Calculated properties

3-fold coordinated V_O with a neighboring Sn atom in HfO2 for Δμ(O) = −2 eV / r²SCAN (Freysoldt) (remark: Fermi level 2 eV below the conduction edge) / defect formation energy: 3.40 eV